Simulation summary

crystal	space group	case	functional	remark	result	expt.
cubic zinc monosulfide	-	-	r2SCAN	-	calculated density 4.13 g/cc; ΔE vs. competing phases -599 meV/atom; crystal binding energy relative to isolated atoms 3.19 eV atom⁻¹	density = 4.079 g/cm³ (sphalerite), cohesive energy = 3.11 eV per atom (zincblende)
thorium chloride (ThCl₄)	I4₁/a, #88	gap: HSE06	the Bethe-Salpeter equation (on r²SCAN's bands)	-	BSE binding energy of the lowest singlet exciton 1.006 eV; energy offset ΔE of the lowest optically bright exciton from the lowest singlet state 92 meV; exciton singlet–triplet splitting 59.4 meV	-
oxygen-bridged silicon dimer with HO– (left) and –CN (right) terminations at a strain of −1%	-	-	r²SCAN ΔSCF with a full core hole	-	ΔBE(N 1s) -0.91 eV; left-atom Si 2p core level shift 1.33 eV; 2p core-level shift (CLS) of the right-hand silicon atom 1.53 eV	-
CuPdO₂	Pmmm, #47	(100) face	r2SCAN	-	surface energy σ 1.0 J m-2	-
LaRhSb	Pnma, #62	(101) face	r2SCAN	-	surface energy σ 0.8 J m-2	-
Si, doped with 10^19.8 cm⁻³ Ga, grown at 1200 °C	-	-	VASP (PBEsol with hybrid band edges)	in holes, at the solubility limit	log₁₀(doping limit/cm⁻³) 20.04	-
PbCu₂SiS₄	P3₁, #144	-	r2SCAN	-	V/N 20 A^3/atom	-
LiCaHfPd	P4/nmm	-	PBEsol	-	magnetization M 0.0 Bohr magnetons per atom	-
orthorhombic barium difluoride	Pnma, #62	-	r2SCAN	-	calculated density 5.43 g/cc; ΔE vs. competing phases 20 meV/atom; crystal binding energy relative to isolated atoms 5.43 eV atom⁻¹	density = 5.409 g/cm³ (orthorhombic); BaF2 (Fm-3m): cohesive energy = 366.7 kcal/mol
three-coordinated fluorine in 4-nm-thick HfO₂ on top of 1-nm-thick SiO₂ with a dipole potential step of +0.2 V	-	-	HSE06	-	E_b 0.000 eV	-
NbVF₆	P1̄, #2	-	r2SCAN	-	surface energy weighted by Wulff facet area fractions 0.46 J m-2; dominant facet family's share of the equilibrium crystal shape (ECS) area 34 %; flatness of the Wulff construction 1.03; elongation of the Wulff shape 1.08; sphericity of the Wulff shape 0.80; ΔE_f (5 nm particle) -3.135 eV atom⁻¹	-
Mg₃Zr	Fm3̄m, #225	-	r2SCAN	-	magnetization M 0.0 Bohr magnetons per atom	-